Relaxed structures from a DFT study of the gas-phase protolysis IrCl(CO)3 + (CH3)2NNH2 → Ir(CH3N(CH3)NH)(CO)3 + HCl

They can include metastable forms and fragments. Learned potentials proposed many of the starting structures.

A free molecule (5 C, 7 H, 1 Ir, 2 N and 3 O atoms, singlet), relaxed in ωB97X-D3(BJ):
18
pbc="F F F"
Ir -0.894 1.633 -0.14
C -0.064 -2.1 -0.069
H 0.398 -2.864 -0.714
H -0.116 -2.5 0.967
H -1.089 -1.909 -0.417
N 0.704 -0.865 -0.142
C 2.09 -1.067 0.256
H 2.634 -0.118 0.155
H 2.555 -1.821 -0.397
H 2.177 -1.412 1.309
N 0.115 0.142 0.657
H 0.011 -0.171 1.621
C -1.741 2.024 1.544
O -2.295 2.218 2.518
C -1.652 3.187 -0.906
O -2.086 4.141 -1.369
C -0.459 0.94 -1.913
O -0.289 0.541 -2.961

The reactants' complex (5 C, 1 Cl, 8 H, 1 Ir, 2 N and 3 O atoms, singlet), relaxed in ωB97X-D3(BJ):
20
pbc="F F F"
Ir -0.211 0.743 1.412
C 0.423 -0.657 2.462
O 0.812 -1.527 3.096
C 1.481 1.717 1.516
O 2.417 2.351 1.63
C -1.967 0.561 2.132
O -3.008 0.531 2.6
Cl -1.056 2.605 0.192
C -1.157 -0.511 -1.407
H -1.745 0.416 -1.444
H -1.694 -1.252 -0.798
H -1.025 -0.91 -2.432
N 0.146 -0.222 -0.791
C 0.955 -1.438 -0.681
H 1.148 -1.877 -1.678
H 1.915 -1.188 -0.214
H 0.423 -2.177 -0.066
N 0.892 0.726 -1.558
H 0.435 1.626 -1.425
H 0.814 0.483 -2.547
